DFT results

ZrCd₃ [Pm3̄m] by HSE06 hybrid DFT => calculated band-gap energy 0.00 eV
Mg₄YCu₂ [R3̄m], (101̄1) surface plane, thickness t = 12.2 Å by HSE06 hybrid DFT => calculated band-gap energy 0.00 eV